First-principles data

With r²SCAN, we obtain for Sc3AlN (Pm-3m) a formation energy of -1.20 eV per atom.
With r²SCAN, we obtain for Er2AlTe (Cmcm) a K0 of 68 GPa.
Calculations on a (100)-oriented surface of MgBe2Te3 (Cmc2_1) with r²SCAN yield a γ_surf of 0.31 J/m2.
Calculations on Ti2Zn3Al3 (Pmmm) with r²SCAN+rVV10 yield a K0 of 118 GPa.
Calculations on a (302)-oriented surface of CaLu2O4 (Pnma) with r²SCAN+rVV10 yield a γ_surf of 1.47 J/m2.
With HSE06, we obtain for BeB2C2 (Pmmn) a calculated bandgap energy of 1.08 eV.
Calculations on AgMg2AlS4 (I-42m) with r²SCAN, without spin-orbit coupling, over all directions yield an electron band mass of 0.27 m_e.
Calculations on Y4AlSe2 (I4/mmm) with r²SCAN yield a site magnetic moment (max.) of 0.21 μB, a magnetization of 0.00 T, a magnitude of the spin polarization at the Fermi level of 0.00 % and a min(E_non-FM) − EFM of -30 meV per magnetic atom.
Calculations on a (10-10)-oriented surface of Ti6C (P-31m) with r²SCAN yield a γ_surf of 1.82 J/m2.
Calculations on ZnInGeAs3 (Cm) with HSE06 with spin-orbit coupling yield a bandgap calculated using HSE06 with SOC of 0.24 eV, a HSE06 spin splitting at the valence band maximum of 0.000 meV, a VBM k-linear spin-splitting strength (HSE06+SOC) of 0.13 eV Å, a Rashba contribution to the spin texture at the valence band edge (HSE06) of 77 %, a single-axis spin fraction at the valence band edge in HSE06 of 72 % and a HSE06 overall share of valence-band-edge spins along a single axis of 67 %.
Calculations on HfSe2Br2 (C2/m) with r²SCAN+rVV10 yield a K0 of 25 GPa.
Calculations on CsPr(CO3)2 (C2/c) with HSE06 (remark: 4f levels left out) yield a calculated direct band gap of 6.00 eV.